Simulation summary

- Ga-Y codoped zincblende AlN with 12.5% and 12.5% of the cations replaced, respectively, stress-free, one quasi-random Al36Ga6Y6N48 cell: HSE06 on r²SCAN+rVV10 geometries (remark: not checked against measurements) total energy relative to the wurtzite structure 51.7 meV per formula unit
- cubic rocksalt (B1) Zn₀.₆₇Mg₀.₃₃O doped with indium on 4.17% of the cation sites, charge-balanced by vacancies on 2.08% of the cation sites, stress-free, one quasi-random Zn29Mg16In2O48 cell: r²SCAN (remark: the same calculation in r2SCAN+rVV10 missed its lab check) total energy relative to the wurtzite structure 30.3 meV per formula unit
- layered hexagonal (held flat) Al0.67Sc0.33N with Zn on 8.33% of the cation sites and Si on 8.33% of the cation sites, stress-free, one quasi-random Al24Sc16Si4Zn4N48 cell: GGA-PBEsol (remark: not checked against measurements) total energy relative to the wurtzite structure 79.0 meV per formula unit
- Li-Ta codoped zincblende AlN with 4.17% and 4.17% of the cations replaced, respectively, stress-free, one quasi-random Al44Li2Ta2N48 cell: r²SCAN+rVV10 (remark: not checked against measurements) total energy relative to the wurtzite structure 88.4 meV per formula unit